First-principles data

ωB97M-V//r²SCAN+rVV10 with a CCSD(T) cluster correction predicts that the reaction O-H* + SiMe3(NMe2) → O-SiMe3* + HNMe2 (first ligand exchange) on amorphous SiO2 with 4.1 OH/nm² (1.45 nm² slab cell) (remark: r2SCAN+rVV10 missed its lab check on barriers; a barrierless path may exist; a higher saddle may lie on the way; one patch of a glass that a learned potential made; the saddle covers only a later part of the step) has an energy barrier measured from the start of the path of 0.69 eV, a ΔE‡ measured from the infinitely separated reactants of -0.66 eV, a reverse reaction barrier relative to the adsorbed product state of 0.88 eV and an energetic span of the reaction path, desorption included (largest rise from any state to a later one) of 0.69 eV.
HSE06-D3(BJ)//r²SCAN+rVV10 gives the reaction GeH4(g) + Cl* → H* + GeH3Cl(g) (exchange with a surface group; the two bonds swap partners) at a surface Si atom on (110) face of silicon capped with chlorine atoms (1.25 nm² slab cell) (remark: not checked against measurements; includes the strain of a crowded layer) an E_a from the adsorbed state of 2.33 eV, a ΔE‡ measured from the infinitely separated reactants of 2.12 eV, a reverse reaction barrier relative to the adsorbed product state of 2.61 eV and an energetic span of the reaction path, desorption included (largest rise from any state to a later one) of 2.33 eV.
RPBE//r²SCAN+rVV10 predicts that the etch step (*N)3Si(NH2) + H2O(g) → (*N)2Si(NH2)(OH) + *NH (H2O breaking the Si-N back bond) on Si3N4 (amorphous, surface NH2: 4.3 nm⁻², surface NH: 4.3 nm⁻²) (reacting Si initially has N nearest neighbors at 1.72, 1.75, 1.77 and 1.77 Å and loses its bond to the one at 1.77 Å, 1.16 nm² cell) (remark: r2SCAN+rVV10 missed its lab check on barriers; a lower path may exist; its edge-sharing tetrahedra may be unusually reactive; one patch of a glass that a learned potential made; one site of one small amorphous model; the surface is metastable, as it has a lower form) has an E_a (from the adsorbed state) of 2.42 eV, a transition-state energy minus the sum of the isolated reactant energies of 2.23 eV and a reverse barrier of 0.88 eV.
rev-vdW-DF2//r²SCAN+rVV10 gives the reaction GeH3SiH3(g) + H* → GeH3* + SiH4(g) (exchange with a surface group; the molecule's Ge atom gives one of its own H atoms to the leaving group, and takes the surface's) at a surface Ge atom next to Ge on H-terminated Si(001)-(2×1) (periodic cell with a 2.36 nm² cross section) (remark: not checked against measurements) an activation energy E_a measured from the adsorbed state of 1.49 eV, an energy of the activated complex with the isolated reactants taken as zero of 1.13 eV, a reverse barrier height measured from the adsorbed product state of 1.74 eV and an overall barrier for reaction and desorption, taken as the largest uphill energy difference from any earlier to any later state of 1.49 eV.